Q: What does PET-OMAD-S (machine-learned potential) give for a neutral vacant Hf site (VHf) (next to 6 Hf, 3 Nb and 3 Ti) in Hf2Ti3Nb3C4 (P3m1, trigonal) (48 atoms per supercell, pure elements as reference)?
A: The formation energy E_f is 2.19 eV.

Q: What does r²SCAN+rVV10 give for MgV5Ru6 (Immm, orthorhombic) (remark: doubtful: it includes the strain energy of another functional's geometry)?
A: The E_form is -0.31 eV atom⁻¹.

Task: estimate the optB88-vdW result for an As substitutional on Se (AsSe) (next to 1 Bi and 5 Sb) in Bi2Sb4Se3Te6 (P1, triclinic) (1 in every 6 substituted) (remark: doubtful: it includes the strain energy of another functional's geometry).
Answer: substitution energy 1.16 eV

Task: estimate the HISS result for a sheet of Pt4S3Se5 (Cm) (1 layer).
Answer: computed E_g^dir 2.465 eV